{"compound": "magnesium telluride", "space_group": "Pnnm", "method": "r²SCAN", "density [g/cm³]": 3.62, "cohesive energy [eV/atom]": 3.02, "experiment": "MgTe (phase not stated): cohesive energy = 2.86 eV per atom (heats of formation); MgTe (wurtzite, P63mc): density = 3.85 g/cm³"}
{"compound": "Mg2InAsTe2", "space_group": "P63mc", "method": "r2SCAN+rVV10", "net moment [μB per atom]": 0.00}
{"compound": "MgMoN2", "space_group": "R-3m", "method": "r²SCAN", "net moment [μB per atom]": 0.00}
{"compound": "AuTa14C7S14", "space_group": "R-3", "method": "r²SCAN", "bulk modulus [GPa]": 68}